Simulation summary

crystal; symmetry; system; functional; remark; result
Ta4W2Mo3; P-3m1; -; optB88-vdW; -; density of states within about 0.4 eV of the Fermi level 0.595 states/eV per atom
Sr2HgPBi; P21/m; neutral vacant Bi site, 30 atoms per supercell, pure elements as reference; AM05; doubtful: it includes the strain energy of another functional's geometry; formation energy 2.1 eV